Simulation summary

* InGaZnO4 (amorphous, low density, 4.75 g/cm³), In atom (bonded to 5 O at 2.12 to 2.18 Å), quenched sample no. 3, free of defects: LAK on r2SCAN geometries (remark: such values missed their lab check, which had only other elements; a learned potential made the glass) quadrupole coupling C_Q of ¹¹⁵In -38 MHz